First-principles data

Formula  Space group  Theory  Volume [Å³ per atom]
ordered LiHf0.5Zr1.5N3  Cm  PET-OMat-S (machine-learned potential)  11.9
Ca3Pt4Y  I4/mmm  HSE06  21.2